First-principles data

| compound | symmetry | method | result |
|---|---|---|---|
| PtBe15Se16 | C2/m | r2SCANh | crystal density 4.90 g/cm^3; energy above the lowest-energy combination of other phases 518 meV per atom |
| WO2 | I4/m | HSE06 | calculated bandgap 1.4 eV |
| BaPbSe2 | C2/c | r2SCAN | G-modulus 17 GPa; Young's modulus 44 GPa |
| K3Zn6N5 | P63/mmc | r2SCAN+rVV10 | formation energy 0.2 eV atom⁻¹ |